First-principles data

When trigonal ordered In0.75Ga0.25Se0.75S0.25 in P3m1 ((0001) in-plane biaxial strain of -1.5%) is calculated with PBE+D3(BJ) (remark: without LO-TO splitting), the maximum zone-center phonon frequency (no LO-TO splitting) is 282 cm-1.